Relaxed structures from a DFT study of an ordered monolayer of the silanetriol C6H3F5O3Si (O-H* + R-Si(OH)3 → O-Si(OH)2R* + H2O, R = pentafluorophenyl) on 4H-SiC(0001), with one OH on each top Si atom

They can include metastable forms, forms that only their symmetry keeps from distorting, and reference structures, such as a clean host or a free molecule. Many lattices were held, and may come from another functional. Learned potentials proposed many of the starting structures, and made any amorphous part.

A slab (36 C, 10 F, 14 H, 10 O and 26 Si atoms), relaxed in rev-vdW-DF2 with the first 18 atoms held:
96
Lattice="-7.9889 -4.6124 0 2.663 -4.6124 0 0 0 36" pbc="T T F"
H -5.326 -6.15 1
H -2.663 -4.612 1
H -5.326 -3.075 1
H 0 -3.075 1
H -2.663 -1.537 1
H 0 0 1
C -5.326 -6.15 2.098
C -2.663 -4.612 2.098
C -5.326 -3.075 2.098
C 0 -3.075 2.098
C -2.663 -1.538 2.098
C 0 0 2.098
Si -4.438 -7.687 2.729
Si -1.775 -6.15 2.729
Si -4.438 -4.612 2.729
Si 0.888 -4.612 2.729
Si -1.775 -3.075 2.729
Si 0.888 -1.538 2.729
C -4.438 -7.688 4.625
C -1.776 -6.15 4.624
C -4.442 -4.613 4.626
C 0.887 -4.612 4.625
C -1.774 -3.075 4.625
C 0.888 -1.538 4.627
Si -2.665 -7.686 5.263
Si -5.325 -6.154 5.264
Si -2.666 -4.612 5.253
Si 2.662 -4.612 5.258
Si 0.002 -3.074 5.264
Si -2.662 -1.538 5.257
C 0 -6.149 7.146
C -2.669 -4.61 7.138
C 0 -0.002 7.146
C -2.667 -7.686 7.158
C -5.324 -6.159 7.159
C 0.003 -3.075 7.162
Si -3.547 -6.138 7.8
Si -6.217 -4.623 7.785
Si -0.901 -4.616 7.778
Si -3.55 -3.074 7.786
Si 1.783 -3.087 7.809
Si -0.889 -1.531 7.792
C -3.543 -6.125 9.712
C -6.212 -4.636 9.671
C -0.911 -4.614 9.662
C -3.555 -3.065 9.686
C 1.787 -3.104 9.734
C -0.891 -1.529 9.695
Si -5.32 -6.162 10.32
Si -0.01 -6.132 10.292
Si -2.662 -4.572 10.347
Si -5.342 -3.088 10.263
Si -0.021 -3.087 10.266
Si -7.953 -4.643 10.361
O 0.086 -6.069 11.943
O -5.46 -3.255 11.886
O -0.185 -3.072 11.894
O -5.258 -6.128 11.975
O -7.801 -4.707 12.025
O -2.611 -4.427 12.016
H -2.61 -7.122 12.52
H -5.639 -6.852 12.518
H -0.716 -6.039 12.509
H 0.518 -3.403 12.517
H -4.985 -4.456 13.107
H -0.923 -2.165 13.094
Si -2.872 -4.673 13.612
Si -0.152 -0.202 13.618
O -2.17 -6.178 13.656
O 1.541 -3.468 13.668
O -4.436 -4.417 13.939
O -0.711 -1.684 13.948
H -2.012 -6.701 14.467
H 1.166 -3.065 14.476
F -4.483 -6.787 14.953
F -0.104 -5.149 14.993
C -7.165 -4.534 15.263
C -2.159 -3.975 15.27
C -4.328 -7.857 15.772
C -0.961 -4.467 15.794
F -4.146 -2.761 15.96
F 0.889 -2.243 15.972
C -6.979 -5.518 16.241
C -2.926 -3.317 16.24
C -4.013 -7.546 17.091
C -0.542 -4.334 17.114
F -3.826 -6.258 17.462
F 0.665 -4.812 17.497
C -6.686 -5.265 17.579
C -2.571 -3.178 17.579
C -6.526 -3.956 18.018
C -1.358 -3.685 18.031
F -3.405 -2.557 18.442
F -6.562 -6.289 18.452
F -6.227 -3.691 19.299
F -0.987 -3.543 19.312

A slab (36 C, 10 F, 14 H, 10 O and 26 Si atoms), relaxed in rev-vdW-DF2 with the first 18 atoms held:
96
Lattice="-7.9889 -4.6124 0 2.663 -4.6124 0 0 0 36" pbc="T T F"
H -5.326 -6.15 1
H -2.663 -4.612 1
H -5.326 -3.075 1
H 0 -3.075 1
H -2.663 -1.537 1
H 0 0 1
C -5.326 -6.15 2.098
C -2.663 -4.612 2.098
C -5.326 -3.075 2.098
C 0 -3.075 2.098
C -2.663 -1.538 2.098
C 0 0 2.098
Si -4.438 -7.687 2.729
Si -1.775 -6.15 2.729
Si -4.438 -4.612 2.729
Si 0.888 -4.612 2.729
Si -1.775 -3.075 2.729
Si 0.888 -1.538 2.729
C -4.436 -7.685 4.625
C -1.775 -6.151 4.626
C -4.438 -4.613 4.625
C 0.886 -4.613 4.625
C -1.775 -3.074 4.625
C 0.888 -1.538 4.625
Si -5.325 -9.223 5.252
Si -5.326 -6.149 5.262
Si -2.662 -4.612 5.257
Si -5.324 -3.077 5.262
Si -0.001 -3.077 5.26
Si -2.664 -1.538 5.264
C -5.326 -9.219 7.135
C -2.66 -4.615 7.145
C -5.326 -6.147 7.158
C -5.321 -3.079 7.157
C -0.002 -3.077 7.153
C -2.663 -1.54 7.16
Si -3.542 -6.149 7.785
Si -6.227 -4.61 7.795
Si -0.894 -4.614 7.799
Si -3.543 -3.088 7.801
Si 1.775 -3.078 7.789
Si -0.878 -1.527 7.78
C -3.538 -6.154 9.674
C -6.24 -4.606 9.7
C -0.892 -4.618 9.711
C -3.536 -3.1 9.714
C 1.772 -3.072 9.69
C -0.87 -1.516 9.664
Si -5.316 -6.138 10.269
Si -5.325 -3.077 10.291
Si -0.002 -3.061 10.284
Si -2.636 -1.545 10.277
Si -2.66 -4.648 10.366
Si 2.638 -4.59 10.362
O -2.682 -7.602 11.948
O -5.132 -6.049 11.888
O -2.382 -1.518 11.899
O -2.697 -4.755 12.037
O 2.497 -4.512 12.031
O -0.025 -2.977 11.954
H -0.728 -2.332 12.23
H -4.8 -3.642 12.429
H -5.908 -5.978 12.532
H -2.92 -2.024 12.574
H -4.261 -7.041 13.1
H -0.284 -4.324 13.142
Si -5.109 -8.993 13.625
Si -2.411 -4.505 13.635
O -6.767 -5.676 13.714
O -3.142 -3.028 13.727
O -4.546 -7.505 13.933
O -0.822 -4.695 13.893
H -6.426 -6.084 14.53
H -3.289 -2.556 14.569
F -0.771 -2.381 14.959
F -5.149 -4.057 15.084
C -3.074 -5.226 15.305
C 1.91 -4.638 15.277
C -0.913 -1.316 15.785
C -4.27 -4.745 15.854
F -6.126 -6.933 15.995
F -1.044 -6.365 15.966
C -2.283 -5.866 16.265
C 1.744 -3.658 16.262
C -1.201 -1.633 17.109
C -4.663 -4.89 17.181
F -1.384 -2.923 17.477
C -2.616 -6.026 17.607
F -5.865 -4.421 17.587
C 1.478 -3.916 17.604
C 1.328 -5.227 18.042
C -3.829 -5.54 18.081
F -1.756 -6.636 18.452
F 1.368 -2.895 18.485
F 1.051 -5.497 19.327
F -4.18 -5.695 19.366

A slab (36 C, 10 F, 14 H, 10 O and 26 Si atoms), relaxed in rev-vdW-DF2 with the first 18 atoms held:
96
Lattice="-7.9889 -4.6124 0 2.663 -4.6124 0 0 0 36" pbc="T T F"
H -5.326 -6.15 1
H -2.663 -4.612 1
H -5.326 -3.075 1
H 0 -3.075 1
H -2.663 -1.537 1
H 0 0 1
C -5.326 -6.15 2.098
C -2.663 -4.612 2.098
C -5.326 -3.075 2.098
C 0 -3.075 2.098
C -2.663 -1.538 2.098
C 0 0 2.098
Si -4.438 -7.687 2.729
Si -1.775 -6.15 2.729
Si -4.438 -4.612 2.729
Si 0.888 -4.612 2.729
Si -1.775 -3.075 2.729
Si 0.888 -1.538 2.729
C -4.438 -7.684 4.629
C -1.775 -6.152 4.627
C -7.1 -6.149 4.624
C -4.444 -4.612 4.624
C 0.889 -4.613 4.627
C -1.773 -3.077 4.623
Si -2.669 -4.613 5.248
Si -5.328 -6.149 5.266
Si -7.986 -4.611 5.257
Si -5.327 -3.076 5.268
Si 0.003 -3.073 5.259
Si -2.659 -1.541 5.257
C -7.982 -4.611 7.144
C -2.675 -4.614 7.129
C -2.656 -1.542 7.15
C -5.33 -6.15 7.163
C -5.327 -3.076 7.169
C 0.004 -3.074 7.153
Si -6.202 -7.701 7.799
Si -3.554 -6.141 7.796
Si -6.222 -4.616 7.814
Si -0.907 -4.617 7.752
Si -3.543 -3.082 7.793
Si -0.874 -1.523 7.79
C -0.922 -4.621 9.62
C -3.56 -6.136 9.694
C -6.223 -4.613 9.728
C -3.537 -3.083 9.708
C 1.783 -3.1 9.705
C -0.869 -1.517 9.702
Si -0.003 -6.127 10.245
Si -0.019 -3.096 10.203
Si -2.658 -7.672 10.282
Si -5.337 -6.165 10.328
Si -7.974 -4.61 10.428
Si -2.662 -4.622 10.355
O -0.141 -3.267 11.844
O 0.027 -5.832 11.857
O -5.205 -3.012 11.924
O -5.38 -6.371 11.956
O -2.655 -4.652 12.039
O -7.881 -4.603 12.126
H -0.08 -4.238 12.13
H -3.386 -7.475 12.396
H -5.143 -5.658 12.612
H -2.951 -1.834 12.601
H -0.293 -2.455 12.904
Si -3.013 -4.256 13.583
Si -0.363 -0.335 13.681
O -4.546 -4.788 13.808
O -2.891 -2.646 13.829
O -0.43 -1.956 13.824
H -1.946 -2.343 14.046
O 0.826 -4.359 14.077
H 0.666 -3.409 14.275
F -2.693 -7.057 14.465
H -4.891 -4.849 14.716
F -5.166 -6.919 14.862
C -2.101 -4.891 15.128
C -2.145 -6.248 15.399
C -7.475 -4.563 15.357
C -4.84 -7.858 15.79
C -1.654 -4.111 16.203
F -1.726 -2.756 16.178
F 0.7 -2.213 16.208
C -7.33 -5.486 16.406
C -1.722 -6.83 16.583
F -4.419 -3.567 16.74
C -4.649 -7.43 17.094
F -4.615 -6.112 17.399
C -1.202 -4.648 17.408
C -1.225 -6.026 17.598
C -7.217 -5.112 17.749
C -4.516 -8.381 18.099
F -0.783 -3.841 18.404
F -0.783 -6.573 18.743
F -7.081 -6.052 18.706
F -4.329 -8.005 19.374

A slab (24 C, 12 H, 6 O and 24 Si atoms), relaxed in rev-vdW-DF2 with the first 18 atoms held:
66
Lattice="-7.9889 -4.6124 0 2.663 -4.6124 0 0 0 36" pbc="T T F"
H -5.326 -6.15 1
H -2.663 -4.612 1
H -5.326 -3.075 1
H 0 -3.075 1
H -2.663 -1.537 1
H 0 0 1
C -5.326 -6.15 2.098
C -2.663 -4.612 2.098
C -5.326 -3.075 2.098
C 0 -3.075 2.098
C -2.663 -1.538 2.098
C 0 0 2.098
Si -4.438 -7.687 2.729
Si -1.775 -6.15 2.729
Si -4.438 -4.612 2.729
Si 0.888 -4.612 2.729
Si -1.775 -3.075 2.729
Si 0.888 -1.538 2.729
C -4.439 -7.688 4.627
C -1.775 -6.15 4.625
C -4.439 -4.613 4.624
C 0.888 -4.612 4.627
C -1.775 -3.074 4.624
C 0.887 -1.538 4.624
Si -5.327 -6.149 5.259
Si -2.663 -4.612 5.257
Si -5.326 -3.076 5.26
Si -0.001 -3.074 5.26
Si -2.662 -1.538 5.261
Si 0.001 -0.002 5.262
C -5.328 -6.149 7.149
C -2.664 -4.612 7.145
C -5.326 -3.077 7.152
C -0.001 -3.073 7.151
C -2.662 -1.537 7.153
C 0.002 -0.004 7.157
Si -3.552 -6.15 7.784
Si -6.211 -4.613 7.8
Si -0.889 -4.611 7.787
Si -3.55 -3.075 7.791
Si 1.776 -3.076 7.786
Si -0.89 -1.54 7.802
C -3.556 -6.143 9.677
C -6.211 -4.607 9.713
C -0.895 -4.603 9.681
C -3.553 -3.068 9.694
C 1.773 -3.073 9.676
C -0.895 -1.535 9.715
Si -2.668 -7.671 10.313
Si -5.331 -6.15 10.31
Si -0.012 -6.134 10.32
Si -2.669 -4.605 10.287
Si 2.655 -4.598 10.307
Si 0 -3.068 10.313
O -5.421 -9.053 11.976
O -2.661 -7.639 11.98
O -5.377 -6.136 11.974
O -0.038 -6.085 11.983
O -2.616 -4.699 11.966
O 0.015 -3.001 11.974
H -2.788 -6.736 12.344
H -0.776 -5.545 12.343
H -5.242 -7.029 12.361
H -3.164 -4.042 12.444
H 0.682 -3.604 12.37
H 0.31 -0.571 12.473

A slab (40 C, 10 F, 16 H, 11 O and 30 Si atoms), relaxed in rev-vdW-DF2 with the first 21 atoms held:
107
Lattice="-7.9889 -7.6873 0 2.663 -4.6124 0 0 0 36" pbc="T T F"
H -5.326 -9.224 1
H -2.663 -7.687 1
H -5.326 -6.15 1
H 0 -6.149 1
H -2.663 -4.612 1
H 0 -3.075 1
H 0 0 1
C -5.326 -9.225 2.098
C -2.663 -7.687 2.098
C -5.326 -6.15 2.098
C 0 -6.15 2.098
C -2.663 -4.612 2.098
C 0 -3.075 2.098
C 0 0 2.098
Si -4.438 -10.762 2.729
Si -4.438 -7.687 2.729
Si -1.775 -6.15 2.729
Si -4.438 -4.612 2.729
Si 0.888 -4.612 2.729
Si -1.775 -3.075 2.729
Si 0.888 -1.538 2.729
C -4.436 -10.764 4.625
C -4.438 -7.685 4.625
C -1.775 -6.148 4.628
C -4.437 -4.611 4.626
C 0.886 -4.614 4.625
C -1.777 -3.075 4.627
C 0.889 -1.539 4.623
Si -5.322 -9.226 5.253
Si -2.663 -7.685 5.258
Si -0.001 -6.151 5.265
Si -5.324 -6.147 5.262
Si -2.664 -4.613 5.266
Si -0.002 -3.075 5.256
Si -0.002 -0.003 5.254
C -5.32 -9.226 7.14
C -2.664 -7.685 7.147
C -0.001 -3.074 7.144
C -0.005 -0.005 7.142
C -0.002 -6.152 7.163
C -5.323 -6.145 7.157
C -2.664 -4.613 7.164
Si -3.548 -9.212 7.794
Si -6.216 -7.691 7.767
Si -0.9 -7.691 7.8
Si -3.545 -6.158 7.806
Si -0.883 -4.605 7.794
Si 1.775 -3.075 7.773
Si -0.886 -1.543 7.798
C -6.219 -7.691 9.648
C -6.213 -10.759 9.659
C -3.549 -9.2 9.702
C -0.907 -7.687 9.702
C -3.547 -6.157 9.72
C -0.881 -4.595 9.697
C -0.886 -1.543 9.715
Si -5.325 -12.281 10.284
Si -5.338 -9.216 10.271
Si -5.348 -6.148 10.26
Si -0.014 -6.146 10.282
Si -2.664 -4.603 10.298
Si 0.029 -3.069 10.34
Si -2.663 -7.68 10.404
O -5.366 -12.127 11.935
O -5.429 -9.141 11.937
O -0.092 -6.225 11.939
O -5.529 -6.118 11.888
O -2.589 -4.643 11.95
O 0.178 -3.056 11.987
O -2.611 -7.648 12.086
H -5.327 -10.032 12.345
H -7.314 -7.976 12.422
H -2.969 -3.887 12.435
H -5.083 -6.757 12.529
H -0.592 -5.546 12.472
H -1.712 -1.883 13.056
H -3.251 -9.872 13.153
Si 0.001 -3.115 13.622
Si -3.028 -7.783 13.689
O -4.476 -7.065 13.921
O -1.195 -2.048 13.906
O -3.174 -9.374 14.022
O -0.373 -4.663 14.01
F -6.971 -7.978 14.278
H -4.62 -6.195 14.363
H 0.347 -5.217 14.394
F -2.942 -3.993 14.41
C 1.281 -2.573 14.921
C -1.968 -7.145 15.125
C -6.516 -8.898 15.167
C -0.717 -7.711 15.334
F 1.497 -4.748 15.943
C 1.679 -3.397 15.983
C -2.43 -6.355 16.184
F -3.658 -5.774 16.163
C -5.963 -8.384 16.333
C -2.578 -2.846 16.439
F -5.857 -7.053 16.514
F -1.335 -3.363 16.549
C -5.767 -10.615 17.175
C -5.57 -9.25 17.346
C -1.691 -6.122 17.341
C -0.41 -6.653 17.458
F -5.441 -11.474 18.163
F -2.198 -5.366 18.338
F -5.03 -8.772 18.48
F 0.34 -6.392 18.541

A slab (40 C, 10 F, 16 H, 11 O and 30 Si atoms), relaxed in rev-vdW-DF2 with the first 21 atoms held:
107
Lattice="-5.3259 6.1498 0 -2.663 -7.6873 0 0 0 36" pbc="T T F"
H -2.663 -4.612 1
H -5.326 -3.075 1
H -2.663 -1.537 1
H -5.326 0 1
H 0 0 1
H -2.663 1.538 1
H -5.326 3.075 1
C -2.663 -4.612 2.098
C -5.326 -3.075 2.098
C -2.663 -1.538 2.098
C -5.326 0 2.098
C 0 0 2.098
C -2.663 1.537 2.098
C -5.326 3.075 2.098
Si -4.438 -4.612 2.729
Si -1.775 -3.075 2.729
Si -4.438 -1.537 2.729
Si -7.101 0 2.729
Si -1.775 0 2.729
Si -4.438 1.537 2.729
Si -4.438 4.612 2.729
C -4.435 -4.614 4.621
C -1.775 -3.074 4.63
C -4.438 -1.539 4.629
C -7.1 -0.004 4.626
C -1.779 0.003 4.624
C -4.438 1.543 4.625
C -4.442 4.612 4.623
Si -2.66 -4.617 5.256
Si -5.33 -3.083 5.251
Si -2.66 -1.533 5.263
Si -5.322 0.006 5.255
Si -0.007 -0.004 5.259
Si -2.664 1.542 5.26
Si -5.326 3.078 5.266
C -2.659 -4.619 7.144
C -5.335 -3.089 7.135
C -5.319 0.012 7.142
C -2.659 -1.53 7.16
C -0.011 -0.008 7.152
C -2.663 1.546 7.154
C -5.326 3.076 7.166
Si -6.209 -1.534 7.741
Si -3.555 -6.153 7.792
Si -3.556 -3.078 7.753
Si -0.887 -1.55 7.824
Si -3.545 0.017 7.797
Si -6.213 1.544 7.799
Si -3.559 3.066 7.82
C -3.56 -3.08 9.622
C -6.199 -1.533 9.596
C -3.548 -6.157 9.693
C -3.539 0.033 9.709
C -6.214 1.545 9.707
C -0.889 -1.558 9.769
C -3.561 3.062 9.756
Si -5.326 -3.056 10.227
Si -2.671 -4.601 10.266
Si -7.94 -1.537 10.279
Si -2.696 -1.543 10.263
Si -5.331 -0.008 10.263
Si -2.625 1.552 10.401
Si -5.326 3.043 10.446
O -2.612 -4.51 11.916
O -5.19 -2.942 11.885
O -7.576 -1.559 11.866
O -2.944 -1.565 11.916
O -5.287 -0.041 11.921
H -3.866 -1.936 12.1
O -2.451 1.658 12.071
O -5.269 2.927 12.125
H -6.004 -2.555 12.298
H -3.457 -4.333 12.378
H -6.131 0.141 12.407
H -0.273 -0.027 12.632
H -2.275 -2.231 13.066
H -4.308 0.16 13.206
Si -2.375 1.097 13.63
O -1.195 -0.025 13.706
Si -5.838 2.669 13.668
O -1.753 -2.444 13.911
H -1.421 -0.985 13.97
O -3.83 0.49 14.024
O -6.402 1.155 14.002
F -4.261 -3.403 14.196
F -6.766 -2.416 14.164
H -5.842 0.662 14.636
C -4.416 -5.571 15.121
C -4.012 -4.248 15.23
C -4.783 3.216 15.168
C -4.249 4.502 15.273
F -1.873 0.031 16.306
C -1.489 1.332 16.258
C -3.386 -3.708 16.353
F -3.082 -2.399 16.426
C -4.826 2.522 16.386
C -6.483 -2.603 16.458
F -5.984 -1.349 16.463
F -5.329 1.26 16.472
C -3.495 -5.874 17.387
C -3.104 -4.538 17.433
C -4.374 3.049 17.595
C -3.874 4.348 17.637
F -3.242 -6.689 18.434
F -2.481 -4.045 18.52
F -4.417 2.312 18.722
F -6.084 -2.819 18.789

A slab (40 C, 10 F, 16 H, 11 O and 30 Si atoms), relaxed in rev-vdW-DF2 with the first 21 atoms held:
107
Lattice="-7.9889 -7.6873 0 2.663 -4.6124 0 0 0 36" pbc="T T F"
H -5.326 -9.224 1
H -2.663 -7.687 1
H -5.326 -6.15 1
H 0 -6.149 1
H -2.663 -4.612 1
H 0 -3.075 1
H 0 0 1
C -5.326 -9.225 2.098
C -2.663 -7.687 2.098
C -5.326 -6.15 2.098
C 0 -6.15 2.098
C -2.663 -4.612 2.098
C 0 -3.075 2.098
C 0 0 2.098
Si -4.438 -10.762 2.729
Si -4.438 -7.687 2.729
Si -1.775 -6.15 2.729
Si -4.438 -4.612 2.729
Si 0.888 -4.612 2.729
Si -1.775 -3.075 2.729
Si 0.888 -1.538 2.729
C -4.44 -10.763 4.626
C -4.438 -7.688 4.624
C -1.774 -6.149 4.625
C -4.439 -4.613 4.625
C 0.889 -4.613 4.629
C -1.774 -3.073 4.623
C 0.885 -1.537 4.625
Si -5.33 -9.225 5.255
Si -2.662 -7.687 5.258
Si -5.328 -6.153 5.259
Si 0.001 -6.15 5.262
Si -2.662 -4.609 5.252
Si 0.001 -3.075 5.262
Si 0.002 -0.001 5.267
C -5.333 -9.226 7.141
C -2.665 -7.684 7.15
C -2.66 -4.604 7.136
C -7.985 -7.69 7.167
C -5.329 -6.153 7.151
C 0 -6.151 7.156
C 0.002 -3.078 7.154
Si -6.21 -10.759 7.796
Si -3.565 -9.227 7.772
Si -6.205 -7.697 7.808
Si -0.887 -7.69 7.792
Si -3.547 -6.13 7.773
Si -0.892 -4.613 7.79
Si -0.887 -1.545 7.8
C -6.207 -10.76 9.696
C -3.573 -9.225 9.654
C -6.196 -7.701 9.734
C -0.901 -7.691 9.705
C -3.547 -6.109 9.66
C -0.898 -4.613 9.685
C -0.891 -1.551 9.704
Si -2.707 -7.675 10.225
Si -0.016 -6.153 10.313
Si -5.321 -6.121 10.277
Si -2.658 -4.591 10.348
Si 0.003 -3.096 10.308
Si 0.005 -0.008 10.297
Si -5.312 -9.249 10.372
O -2.957 -7.675 11.862
O -5.217 -5.912 11.896
O 0.03 -3.357 11.946
O -5.29 -9.379 12.05
O -7.904 -7.71 11.956
O -0.072 -6.178 11.971
O -2.592 -4.532 12.019
H -3.19 -6.826 12.305
H -0.168 -5.271 12.34
H 1.913 -4.347 12.379
H -5.621 -6.526 12.564
H 0.254 -2.667 12.634
H -2.34 -8.407 13.003
Si -5.573 -9.053 13.623
Si -3.019 -4.541 13.602
O -1.824 -8.528 13.871
O -5.492 -7.444 13.9
O 0.896 -1.951 13.94
O -3.119 -6.139 14.029
H -4.625 -7.012 14.149
H -2.365 -6.742 14.242
H 0.263 -1.308 14.315
F -0.085 -5.093 14.431
F 2.432 -4.219 14.618
C -1.983 -3.793 15.016
C -4.596 -9.798 15.085
C -0.727 -4.303 15.339
C -4.778 -11.129 15.433
F -1.148 -7.106 15.934
C -3.877 -9.068 16.042
F -3.766 -7.72 15.966
C -2.588 -3.069 16.058
C -6.885 -7.135 16.544
C -0.114 -4.139 16.575
F -7.032 -8.467 16.751
F 1.076 -4.714 16.852
C -3.287 -9.636 17.168
C -2.014 -2.896 17.317
C -6.109 -6.384 17.417
C -0.759 -3.425 17.577
F -2.586 -8.872 18.033
F -0.006 -6.825 18.278
F -5.53 -6.963 18.483
F -0.176 -3.262 18.776

A slab (28 C, 14 H, 7 O and 28 Si atoms), relaxed in rev-vdW-DF2 with the first 21 atoms held:
77
Lattice="-7.9889 -7.6873 0 2.663 -4.6124 0 0 0 36" pbc="T T F"
H -5.326 -9.224 1
H -2.663 -7.687 1
H -5.326 -6.15 1
H 0 -6.149 1
H -2.663 -4.612 1
H 0 -3.075 1
H 0 0 1
C -5.326 -9.225 2.098
C -2.663 -7.687 2.098
C -5.326 -6.15 2.098
C 0 -6.15 2.098
C -2.663 -4.612 2.098
C 0 -3.075 2.098
C 0 0 2.098
Si -4.438 -10.762 2.729
Si -4.438 -7.687 2.729
Si -1.775 -6.15 2.729
Si -4.438 -4.612 2.729
Si 0.888 -4.612 2.729
Si -1.775 -3.075 2.729
Si 0.888 -1.538 2.729
C -4.437 -10.762 4.625
C -4.439 -7.688 4.625
C -1.776 -6.15 4.626
C -4.438 -4.612 4.625
C 0.888 -4.613 4.625
C -1.776 -3.075 4.624
C 0.887 -1.538 4.625
Si -5.327 -9.226 5.259
Si -2.664 -7.688 5.26
Si 0 -6.15 5.259
Si -5.325 -6.15 5.26
Si -2.663 -4.612 5.259
Si -0.001 -3.075 5.258
Si 0.001 0 5.259
C -0.001 -6.15 7.149
C -0.002 -3.075 7.149
C -5.329 -9.228 7.151
C -7.986 -7.687 7.151
C -2.665 -7.689 7.152
C -5.322 -6.15 7.151
C -2.664 -4.611 7.151
Si -3.554 -9.229 7.791
Si -6.209 -7.687 7.79
Si -0.891 -7.686 7.791
Si -3.546 -6.148 7.793
Si -0.889 -4.613 7.789
Si 1.771 -3.079 7.791
Si -0.887 -1.536 7.788
C -3.564 -9.231 9.689
C -6.204 -7.68 9.689
C -0.898 -7.679 9.692
C -3.542 -6.142 9.695
C -0.894 -4.607 9.689
C 1.762 -3.081 9.693
C -0.89 -1.527 9.688
Si -5.317 -12.287 10.306
Si -5.344 -9.227 10.307
Si -2.683 -7.689 10.31
Si -5.318 -6.137 10.308
Si -0.006 -6.139 10.294
Si -2.669 -4.597 10.314
Si -0.012 -3.066 10.308
O -5.276 -12.175 11.972
O -5.452 -9.185 11.974
O -2.805 -7.676 11.975
O 0.039 -6.222 11.971
O -5.301 -6.026 11.975
O -2.676 -4.573 11.978
O -0.026 -3.071 11.976
H -5.471 -10.086 12.373
H -2.858 -8.585 12.353
H -7.135 -7.986 12.353
H -4.51 -6.455 12.374
H -0.275 -5.42 12.439
H -2.894 -3.697 12.362
H -0.728 -2.502 12.359

A slab (22 C, 5 F, 9 H, 6 O and 17 Si atoms), relaxed in rev-vdW-DF2 with the first 12 atoms held:
59
Lattice="-5.3259 -3.0749 0 2.663 -4.6124 0 0 0 36" pbc="T T F"
H -2.663 -4.612 1
H 0 -3.075 1
H -2.663 -1.537 1
H 0 0 1
C -2.663 -4.612 2.098
C 0 -3.075 2.098
C -2.663 -1.538 2.098
C 0 0 2.098
Si -1.775 -6.15 2.729
Si 0.888 -4.612 2.729
Si -1.775 -3.075 2.729
Si 0.888 -1.537 2.729
C -1.776 -6.151 4.625
C 0.886 -4.613 4.624
C -1.773 -3.076 4.627
C 0.888 -1.537 4.626
Si -2.663 -4.614 5.26
Si 2.66 -4.612 5.258
Si 0.003 -3.074 5.263
Si -2.663 -1.539 5.258
C 2.656 -4.613 7.148
C -2.665 -1.542 7.147
C -2.662 -4.613 7.151
C 0.007 -3.072 7.159
Si -3.541 -6.15 7.807
Si -0.884 -4.612 7.782
Si -3.562 -3.078 7.782
Si -0.891 -1.536 7.794
C -3.531 -6.146 9.73
C -0.88 -4.61 9.674
C -3.575 -3.08 9.67
C -0.899 -1.539 9.694
Si -0.022 -6.161 10.284
Si -2.65 -4.585 10.291
Si 0.007 -3.075 10.302
Si -0.01 -0.021 10.354
O 0.142 -3.094 11.945
O -2.827 -1.76 11.921
O -2.577 -4.37 11.956
O -0.017 -0.138 12.008
H -2.805 -3.416 12.179
H -0.591 -3.458 12.478
H 0.179 -5.742 12.63
H -2.659 -5.34 13.198
Si 2.34 -4.446 13.584
O 0.753 -4.904 13.81
O -2.649 -5.991 13.963
F -0.85 -2.734 14.582
H 0.461 -5.262 14.669
C -4.761 -3.907 14.932
C 0.144 -2.119 15.285
F -3.331 -2.092 15.616
C -3.776 -3.368 15.771
C 0.687 -2.847 16.337
F 0.288 -4.118 16.59
C -3.214 -4.059 16.841
C -3.633 -5.356 17.114
F -2.284 -3.472 17.624
F -3.076 -6.059 18.117

A slab (22 C, 5 F, 9 H, 6 O and 17 Si atoms), relaxed in rev-vdW-DF2 with the first 12 atoms held:
59
Lattice="-5.3259 3.0749 0 0 -6.1498 0 0 0 36" pbc="T T F"
H 0 -3.075 1
H -2.663 -1.537 1
H 0 0 1
H -2.663 1.538 1
C 0 -3.075 2.098
C -2.663 -1.537 2.098
C 0 0 2.098
C -2.663 1.537 2.098
Si -1.775 -3.075 2.729
Si -4.438 -1.537 2.729
Si -1.775 0 2.729
Si -4.438 1.537 2.729
C -1.776 -3.076 4.624
C -4.437 -1.537 4.629
C -1.774 0.001 4.626
C -4.44 1.537 4.622
Si -0.001 -3.072 5.26
Si -2.66 -1.538 5.259
Si -2.667 1.537 5.256
Si -5.324 3.073 5.26
C -2.672 1.536 7.144
C -5.322 -3.076 7.154
C -0.003 -3.072 7.153
C -2.656 -1.538 7.15
Si -0.899 -4.614 7.774
Si -3.543 -3.07 7.795
Si -0.887 -1.533 7.803
Si -3.55 -0.008 7.787
C -0.915 -4.614 9.653
C -3.54 -3.062 9.7
C -0.885 -1.526 9.732
C -3.557 -0.016 9.681
Si -0.012 -3.097 10.267
Si -5.322 -3.045 10.284
Si -2.69 1.523 10.315
Si -2.665 -1.527 10.359
O -0.13 -3.355 11.897
O -5.314 -2.89 11.95
O -2.854 1.321 11.934
O -2.691 -1.524 12.031
H -0.044 -4.994 12.199
H -2.705 -4.146 12.637
H -5.308 0.417 12.589
H -0.185 -0.763 13.129
Si -2.181 -1.66 13.567
O -0.555 -1.516 13.712
O -2.649 -3.194 13.998
F -5.126 -1.225 14.316
H -2.269 -3.564 14.816
C -2.928 -0.578 14.943
C -4.304 -0.557 15.164
C -2.167 0.032 15.955
F -0.811 -0.003 15.952
C -4.912 0.087 16.235
F -0.937 -2.97 16.362
C -2.739 0.661 17.063
C -4.125 0.714 17.192
F -1.962 -4.962 18.034
F -4.691 1.333 18.242
